Calculated properties

Task: estimate the r²SCAN+rVV10//rev-vdW-DF2 result for the reaction MoBr4* → MoBr3* + Br* on Mo(110) precovered with 23.2 B per nm² (1.12 nm² cell) (remark: the same calculation in rev-vdW-DF2 missed its lab check on clean surfaces' barriers; no saddle was found on the path).
Answer: maximum energy along the proposed reaction path, relative to the gas-phase reactant -1.08 eV

Q: What does optB88-vdW//rev-vdW-DF2 give for the reaction Rh(acac)(cod)* → Rh(cod)* + acac* on Rh(211) precovered with 5.6 Al per nm² (1.78 nm² cell, acac: acetylacetonate, cod: 1,5-cyclooctadiene) (remark: the same calculation in rev-vdW-DF2 missed its lab check on clean surfaces' barriers; no saddle was found on the path)?
A: The maximum energy along the proposed reaction path, relative to the gas-phase reactant is -3.39 eV.

Q: What does optB88-vdW//rev-vdW-DF2 give for dissociation of adsorbed AlI3 into AlI2* and I* on Al-terminated Al3Ta(110) bearing 3.6 N(CH3)2 per nm² (1.4 nm² cell) (remark: the same calculation in rev-vdW-DF2 missed its lab check on clean surfaces' barriers; the layer rearranges into a higher form than its reference, and a lower one may exist; no saddle, and the path may rise further)?
A: The maximum energy along the proposed reaction path, relative to the gas-phase reactant is -0.66 eV.

Q: What does r²SCAN+rVV10//rev-vdW-DF2 give for the reaction NbBr5* → NbBr4* + Br* on Si-terminated NbSi2(10-12) precovered with 6.5 Br per nm² (1.53 nm² cell) (remark: the same calculation in rev-vdW-DF2 missed its lab check on clean surfaces' barriers; the surface itself rearranges; the barrier may be far too high, as the top wasn't joined to the reactant; any barrier to entering the layer is left out; no saddle, as the path falls straight to the products)?
A: The maximum energy along the proposed reaction path, relative to the gas-phase reactant is -0.15 eV.